Formula	Space group	Case	Method	Remark	Result
rhombohedral MgScS2	R-3m, #166	-	HSE	-	density of states within about 0.2 eV of the Fermi energy 0.338 states/eV per atom; Fermi velocity averaged over the Fermi surface 5.709 10⁵ m/s
Au3Ag6In2	-	(001) film, about 10 Å thick (on the ordered crystal's own axes), with Co for the outermost Ag	GGA-PBEsol	-	magnetization M 0.3 μB/atom
tetragonal TiNi2Cu	P4/mmm, #123	(110) surface plane, 8.6 Å film	HSE	-	work function φ 4.5 eV
Zr2NbCN2	P-3m1	-	r²SCAN	-	computed band-gap energy 0.0 eV
orthorhombic Ca5Cu2In	Fmmm, #69	neutral indium-site vacancy (V_In), 32-atom cell, from the pure elements	GGA-PBEsol	-	formation energy 1.7 eV
Y5RhAu4	P4/mmm	(101) surface, 10.3 Å film	r²SCAN	-	work function φ 3.6 eV
MgZn3S2Te2	P3m1	neutral Te vacancy (site 1 of 4), 48-atom cell, from the pure elements	r²SCAN+D4	-	formation energy 3.3 eV
monoclinic AuAsO4	C2/c, #15	-	r²SCAN+D3(BJ)	doubtful	m_h* (harmonic average over directions) 2.505 mₑ